DFT results

Formula & Symmetry & System & Functional & Result \\
\hline
Hg3SSe2 & Cmc21 & - & PBEsol & mean atomic volume 27.8 Å³ per atom \\
Al7As7InP & Cm & - & LDA & computed largest energy gap near the Fermi level 1.430 eV; computed energy gap between occupied and unoccupied states 1.430 eV \\
Al2As8Ga5In & R3m & substitutional Pb impurity at the Al site (site 1 of 2), 1 out of 6 & mBEEF & computed energy gap between occupied and unoccupied states 0.000 eV \\
NTaW & P4/nmm & - & MACE-MPA-0 (machine-learned potential) & bulk modulus B0 317 GPa \\